Computed values

Mn4Co3Rh (I4/mmm) / r²SCAN / minimum Mn–Co interatomic distance: 2.48 angstrom / minimum Mn–Rh interatomic distance: 2.53 angstrom
Ca3MgSe4 (P4/mmm) / r2SCAN+rVV10 / Se 4p orbital occupancy per atom: 5.4 / centroid of the occupied Se 4p PDOS (E_VBM = 0): -1.68 eV